Simulation summary

Q: What does PBEsol give for hexagonal Zn₃S₂Se (P6₃mc, #186) (at 4 GPa)?
A: The εs is 8.8.

Task: estimate the PBEsol result for orthorhombic ScIn₂YN₄ (Pmm2, #25).
Answer: εs 12.4

Task: estimate the PBEsol result for rhombohedral BaAl₂TiO₆ (R3̄, #148).
Answer: εs 18.2

Q: What does PBEsol give for orthorhombic zirconium orthogermanate (Cmmm, #65)?
A: The εs is 24.4.

Task: estimate the PBEsol result for trigonal lanthanum yttriate (P3m1, #156).
Answer: εs 21.7
In experiments on LaYO3 (Pnma), the static permittivity is 29 (film, La2O3 and Y2O3 combined 1:1).

Q: What does PBEsol give for NaScBi2O6 (R3) (remark: doubtful)?
A: The εs is 21.7.

Task: estimate the PBEsol result for rhombohedral LuAuO₂ (R3̄m, #166).
Answer: εs 12.2

Q: What does r²SCAN+D4 give for rhombohedral hexalithium uranate (R3̄m, #166) (+2% biaxial strain in the (0001) plane)?
A: The εs is 6.8.

Task: estimate the LDA result for tetragonal dilithium cyanamide (I4/mmm, #139) (-0.5% biaxial strain in the (001) plane).
Answer: εs 5.0

Q: What does PBEsol give for RbLiGeF6 (P312)?
A: The εs is 5.0.

Task: estimate the PBEsol result for rhombohedral NaIBr₂ (R3̄m, #166) (remark: doubtful).
Answer: εs 7.8

Q: What does PBEsol give for K2CdH4 (I4/mmm) (on the lattice of K2MgH4)?
A: The εs is 11.9.

Q: What does r²SCAN+D3(BJ)-ATM give for 4H-germanium carbide (P6₃mc, #186) (-4.5% uniaxial strain along [0001], other dimensions held)?
A: The εs is 10.2.

Q: What does PBEsol give for hexagonal trilithium antimonide (P6₃/mmc, #194) (+3.6% biaxial strain in the (0001) plane, other dimensions held)?
A: The εs is 13.7.

Task: estimate the PBEsol result for Li3SbO4 (C2/m).
Answer: εs 13.2

Task: estimate the PBEsol result for tetragonal beryllium monoxide (P4₂/mnm, #136) (-0.5% biaxial strain in the (001) plane).
Answer: εs 6.9
In experiments on unstrained BeO (P63mc), the static permittivity is 6.6 (microwave).